Calculated properties

Crystal  Symmetry  System  Method  Remark  Result
CaEuSn4  P2/m  -  LDA (VWN)  -  density of states within about 0.4 eV of the Fermi energy 0.879 states/eV per atom; spin polarization P close to the Fermi level 81.51 %; maximum local spin moment 6.810 μ_B
SrIr3B2  P6/mmm  at the lattice parameters of BaIr3B2  HSE06  -  frequency of the lowest Γ-point optical mode (negative values denote imaginary frequencies) 91.05 cm^-1
TaW3  P4/mmm  -  AM05+SOC  -  density of states within about 0.2 eV of the Fermi energy 0.357 states/eV per atom; average electron speed at the Fermi level 7.701 10⁵ m/s
PbZn3S4  P-43m  -  MS2  -  V/N 23.0 Å³/atom
ZrZn2Sb  I-4m2  -  rSCAN  -  calculated bandgap 0.00 eV
HfTi2Fe6Sn3  Immm  -  LDA  -  density of states within about 0.4 eV of the Fermi energy 0.580 states/eV per atom
CdAt2  R-3m  pressurized to 0.5 GPa  HSE06+D3  -  calculated smallest direct gap 2.366 eV
NaLaLiInCl6  R3  -  r2SCAN+rVV10  -  ΔH_f -2.10 eV per atom
Cu2Ag  Fd-3m  -  PBEsol  doubtful: two programs disagree under PBEsol  λ_e-ph 0.172
Nb2Ag  Fmmm  -  HSE06  without LO-TO splitting  highest-frequency Γ mode without LO–TO splitting 233 cm^-1
AlPd2Ga  Cmcm  on the lattice of MgPd2Ga  HSEsol  -  calculated bandgap 0.00 eV
ScLaNi4  F-43m  -  vdW-DF2  -  V/N 16.6 Å³/atom